Calculated properties

We ran r²SCAN on Bi2Sb2STeSe4 (space group Cm) (remark: doubtful: it includes the strain energy of another functional's geometry) and found that its mixing energy relative to Bi₂Sb₂STe₅ and Bi₂Sb₂SSe₅ in the C2/m structure is 0.699 meV/atom.